Simulation summary

G0W0 from r2SCAN + r2SCAN relaxation energies predicts that interstitial Mo in B4C in Cm (remark: a lower state may be missing; less sure for a partly filled d or f shell; an unsure finite-size correction; a charge may not be stable; the host's gap may be too narrow; not converged with the cell's size; not checked against measurements) has an E(2+/1+) - E_VBM of 1.37 eV.

rev-vdW-DF2 gives CH₂CH(a) → C₂H₂(a) + H(a) on the Si-terminated (112) face of the tetragonal polymorph of MoSi₂ (remark: not checked against measurements) a reaction energy for separately adsorbed reactants and products of -0.09 eV.

RPBE//r2SCAN+rVV10 gives the reaction Ga* + 3 F* + 3 Hhfac(g) → Ga(hfac)3(g) + 3 HF(g) at the added Ga atom (originally bonded to 6 F) on (011̄2) GaF₃ with one additional GaF₃ unit (in-plane supercell area: 2.01 nm2) (remark: r2SCAN+rVV10 missed its lab check on which materials etch) an energy change of the overall reaction per etched atom of 0.57 eV.

RPBE + harmonic transition-state theory on rescaled rev-vdW-DF2 geometries and vibrations gives inward diffusion of F at the Si-terminated C54-TiSi2(111) surface (axes a < b < c, the most weakly bound atom of an adsorbed layer of 4.4 F atoms/nm² (3 per cell), with the others left on the surface, from its most stable site up to 2.15 Å deep to that 2.15 to 4.3 Å deep) (remark: not checked against measurements; the clean surface is partly reconstructed; a lower route may have been missed) a log₁₀(k/s⁻¹) at 200 °C of 9.7, a log₁₀(k/s⁻¹) at 300 °C of 10.3 and a log₁₀(k/s⁻¹) at 400 °C of 10.7.

harmonic transition-state theory on rev-vdW-DF2 gives decomposition of adsorbed Co(PF₃)₂ to adsorbed Co(PF₃) and adsorbed PF₃ on Al/Co-terminated CoAl(110) (remark: this method missed its lab check on barriers; an earlier saddle may be higher; the saddle is mainly another motion than the bond's breaking) a log10(k_1/s⁻¹), forward step, T = 200 °C of 10.4, a log10(k_1/s⁻¹), forward step, T = 300 °C of 10.8, a log10(k_1/s⁻¹), forward step, T = 400 °C of 11.1 and a log10 of the reverse rate coefficient in s⁻¹ per surface site at 300 °C, for unit coverages of the reacting species of 7.0.

r2SCAN+rVV10 gives silicon dangling bond with two N neighbors and one O neighbor, near the interface between Si(001) and Si₂N₂O (3.5 Å into the amorphous Si2N2O from interface 1, total charge 0, reaction: Si• + H2O → Si-OH + H) (remark: one path at one site in one model; the released atom ends up bonded, not free; not checked against measurements) a forward activation energy of 1.13 eV, an E_a,rev of 1.23 eV and a reaction energy, ΔE of -0.10 eV.

HSE06 gives a Si atom (bonded to 4 N at 1.68 to 1.76 Å; 5.5 Å into the amorphous Si3N4 from the interface) in a stack of structural model 2 of the SiO₂ film on Si₃N₄ (remark: one small model of the interface) a net charge on Si from ground-state IAO population analysis of 1.51 e.

HSE06 gives oxygen vacancy (V_O) in amorphous indium zinc oxide with In:Zn = 1:2 (O environment 2In + 2Zn, 8-site mean) (remark: a learned potential made the glass; not checked against measurements) a lowest vacancy hopping barrier for a single hop in the +2 charge state of 0.47 eV.